Calculated properties

[PBE] tetragonal CaMnF₄ (I4/mcm), substitutional Ba impurity at the Ca site, 1 in 4: net magnetic moment of the simulation cell (spin only) = 20 Bohr magnetons, maximum local spin moment = 4.109 Bohr magnetons
[WC] CuCrS2 (R3m), neutral H interstitial, 28-atom cell (remark: doubtful: the moment doesn't fit the electron count, so bands are partly filled on this k-mesh): net magnetic moment of the simulation cell (spin only) = 20.77 Bohr magnetons, maximum local spin moment = 2.882 Bohr magnetons
[PBEsol] beta-ruthenium tetraphosphide (P1̄), neutral P vacancy (site 2 of 6), 30-atom cell (remark: doubtful: the moment doesn't fit the electron count, so bands are partly filled on this k-mesh): net magnetic moment of the simulation cell (spin only) = 0.671 Bohr magnetons, maximum local spin moment = 0.074 Bohr magnetons
[PBE+D3(BJ)] monoclinic ordered Sn₀.₅GeSi₁.₅N₄ (C2), substitutional Ga impurity at the Si site (site 2 of 2), 1 in 6: net magnetic moment of the simulation cell (spin only) = 1 Bohr magnetons, maximum local spin moment = 0.194 Bohr magnetons
[LDA] trigonal TiSnS₄ (P3m1), substitutional Sb impurity at the Sn site, 1 in 4 (remark: doubtful: the moment doesn't fit the electron count, so bands are partly filled on this k-mesh): net magnetic moment of the simulation cell (spin only) = 0.523 Bohr magnetons, maximum local spin moment = 0.064 Bohr magnetons
[PBEsol] tetragonal Ba₂SrTi₃O₉ (P4mm), neutral O vacancy (site 4 of 6), 30-atom cell (remark: doubtful: the moment doesn't fit the electron count, so bands are partly filled on this k-mesh): net magnetic moment of the simulation cell (spin only) = 0.884 Bohr magnetons, maximum local spin moment = 0.081 Bohr magnetons
[PBE+D3(BJ)] trigonal ordered Zr₀.₅Ti₀.₅Cl₃ (P3̄1m), substitutional Se impurity at the Cl site, 5.56% Se: net magnetic moment of the simulation cell (spin only) = 0.469 Bohr magnetons, maximum local spin moment = 0.195 Bohr magnetons
[PBE] cubic calcium titanium oxide, neutral Ti-on-Ca antisite defect, 40-atom cell (remark: doubtful): net magnetic moment of the simulation cell (spin only) = 1.996 Bohr magnetons
[vdW-DF2] tetragonal NaMnSb (P4/nmm), substitutional Cr impurity at the Mn site, 1 in 8 (remark: doubtful: the moment doesn't fit the electron count, so bands are partly filled on this k-mesh): net magnetic moment of the simulation cell (spin only) = 0.746 Bohr magnetons, maximum local spin moment = 3.822 Bohr magnetons
[r2SCAN] Al4TaNb3O16 (Immm), neutral Al vacancy (site 2 of 2), 24-atom cell: net magnetic moment of the simulation cell (spin only) = 3 Bohr magnetons, maximum local spin moment = 0.466 Bohr magnetons
[MS2] monoclinic Ge₂Si (Pm), neutral Si vacancy (site 4 of 4), 24-atom cell: net magnetic moment of the simulation cell (spin only) = 0.000 Bohr magnetons, maximum local spin moment = 0.000 Bohr magnetons
[PBEsol] vacancy-ordered double perovskite cesium hexaiodoplatinate, substitutional Ga impurity at the Pt site, 1 in 4 (remark: doubtful): net magnetic moment of the simulation cell (spin only) = 0.404 Bohr magnetons, maximum local spin moment = 0.023 Bohr magnetons
[r2SCAN] cubic manganese chromite (F4̄3m), neutral O vacancy (site 1 of 2), 28-atom cell: net magnetic moment of the simulation cell (spin only) = 24 Bohr magnetons, maximum local spin moment = 4.006 Bohr magnetons
[r2SCAN+rVV10] rhombohedral strontium nitride chloride (R3̄m), substitutional In impurity at the Sr site, 1 in 14: net magnetic moment of the simulation cell (spin only) = 1 Bohr magnetons, maximum local spin moment = 0.220 Bohr magnetons
[PBE] monoclinic Na₃Ag₂Cl₅ (C2/m), substitutional O impurity at the Cl site (site 1 of 3), 1 in 15: net magnetic moment of the simulation cell (spin only) = 1 Bohr magnetons, maximum local spin moment = 0.645 Bohr magnetons
[rSCAN] Hf2ZrS3Se3 (P3m1), Br substituting for S (site 3 of 3), 1 in 12 (remark: doubtful): net magnetic moment of the simulation cell (spin only) = 0.393 Bohr magnetons, maximum local spin moment = 0.095 Bohr magnetons